- Sc3Ta3Ga2N2 (space group Amm2): RPBE (remark: doubtful: it includes the strain energy of another functional's geometry) ΔEf -0.8 eV/atom
- ZnAl2P2I2 (space group Fmm2): HSE06 theoretical min. direct gap 2.082 eV